{"formula": "Tl2HgSnSe4", "sg": "I-42m", "case": "carriers: electrons", "xc": "HSE06 with spin-orbit coupling where it matters, over all directions", "average electron effective mass [m0]": 0.52}
{"formula": "Mn2FeSn3", "sg": "Cmmm", "xc": "r2SCAN", "theoretical density [g/cm³]": 7.47, "signed distance to the hull of all other phases (positive above) [meV per atom]": 18, "cohesive energy Ec [eV per atom]": 3.50, "DOS(EF) [per eV per atom]": 0.38}
{"formula": "Ag2CdGeS2Se2", "sg": "C2, No. 5", "xc": "the study of doping limits (r2SCAN+rVV10, against HSE06's band edges)", "n-type Fermi-level pinning position below the conduction band edge [eV]": 0.253, "p-type doping limit above the VBM [eV]": 0.31}
{"formula": "HfNTa2", "sg": "P4/nmm, No. 129", "case": "compare: mixture", "xc": "LDA against the same mixture relaxed again", "LDA decomposition energy (compound minus competing-phase mixture) [meV per atom]": 39}
{"formula": "ordered Hf2.5Zr0.5C2", "sg": "C2/m, No. 12", "case": "fluorine at an interstitial site", "xc": "r2SCAN", "single-atom fluorine binding energy in the host [eV]": 4.38, "ΔV on adding one F atom [Å^3]": 2.1, "change in total magnetization of the cell upon insertion of one F atom [μ_B]": 1.05}
{"formula": "Ca2Ag7", "sg": "Cmcm", "xc": "r2SCAN", "calculated band gap [eV]": 0.00}
{"formula": "BCdGaO4", "sg": "I-4, No. 82", "xc": "r2SCAN", "cell volume per atom [Å3/atom]": 11.7}
{"formula": "Ge2NiZr3", "sg": "Pnma, No. 62", "xc": "r2SCAN", "formation energy [eV per atom]": -0.81}